one tantalum atom on an unsupported 1H-phase WS<sub>2</sub> monolayer with one sulfur vacancy on the upper side / r2SCAN+rVV10 (remark: not checked against measurements; from below, a trap on the path costs more to leave) / penetration barrier from above, relative to the landing site 4.16 eV / energy barrier for penetration through the sheet from below, measured from the landing site 0.85 eV
lone palladium atom on a free-standing one-layer 1H-NbS<sub>2</sub> membrane with one vacant S column (two S atoms missing) / r2SCAN+rVV10 on rev-vdW-DF2 geometries (remark: not checked against measurements; noisy, as this method makes the sheet falsely magnetic) / energy barrier for passing through the monolayer from the landing site 1.44 eV
one Sr atom on free-standing pristine monolayer 1H-MoTe2 / rev-vdW-DF2 on r2SCAN+rVV10 geometries (remark: not checked against measurements; assumes that the spin changes freely) / energy barrier for passing through the monolayer from the landing site 2.98 eV
one Sb atom on defect-free freestanding single-layer GaS / r2SCAN+rVV10 (remark: not checked against measurements; assumes that the spin changes freely) / energy barrier for passing through the monolayer from the landing site 2.77 eV